PET-OMat-S (machine-learned potential) predicts that Co2AlSi2 (space group P-3m1) (+0.75% biaxial strain in the (10-10) plane) has a cell volume per atom of 12.6 Å3/atom.

N12 predicts that chalcopyrite silver gallium sulfide (+0.75% uniaxial deformation along [001]) has a calculated energy gap of 1.44 eV. Experimentally, unstrained AgGaS2 (chalcopyrite, I-42d) has a band gap of 2.55 eV.

rVV10 gives ScLuTe2BrCl (space group Pmm2) (ε_biax = -3% in the (001) plane) (remark: without LO-TO splitting) a highest optical phonon frequency at Γ of 272 cm^-1.

HISS+SOC predicts that Ti4GaGe (space group P4/mmm) (on the lattice of V4GaGe) has a calculated energy gap of 0.00 eV.